Formula, Space group, System, Method, Remark, Result
a-InGaO (In:Ga = 1:2), -, "O atom (neighbours Ga at 1.83 Å (which has 4 O), In at 2.08 Å (5 O), In at 2.20 Å (6 O)), defect-free, melt-quenched sample 3, broadened by 1 eV, energy scale aligned to the experimental peak of ZnO", r²SCAN with half a core hole, not checked against measurements; a learned potential made the glass, O K-edge absorption intensity at the top of peak 1 of 2 (as a cross section) 0.77 Mb; oxygen K-edge photoabsorption cross section at peak 2 of 2 1.28 Mb
surface step Ni(acac)2* + O* → Ni(acac)* + CH3C(O)2CHC(CH3)O* on the nickel (111) surface, -, acac: acetylacetonate, rev-vdW-DF2, -, "r(Ni···C) of the scissile bond in the transition structure 3.57 angstrom; d(C–O) at the transition state for the incipient bond 1.70 angstrom; imaginary frequency of the transition state (magnitude, rigid slab) 355 cm^-1; transition-state net Bader charge of the adsorbate -1.71 e; zero-point vibrational energy correction to the forward reaction barrier -0.01 eV"
rutile stannic oxide, "P4_2/mnm, No. 136", "zinc–nitrogen complex (Zn_Sn–N_O), charge +2, spin 1/2, about C1 symmetry, nucleus: Sn with 6 O at 2.02 to 2.14 Å, 3.18 Å from the atom with the most spin", r²SCAN on HSE06 geometries, -, spin density integrated over the atom's Voronoi cell 0.000 electrons
unmodified NiAl (110) surface, -, "ordered monolayer of the carboxylic acid C13H26O2 (R-COOH → RCOO* + ½ H2, R = dodecyl), coverage 4.33 molecules nm⁻², 1 per surface cell", optB88-vdW on rev-vdW-DF2 geometries, this kind of calculation missed its lab check; such changes were mostly too negative; noisy by about 0.05 eV, WF shift vs. uncoated substrate -1.79 eV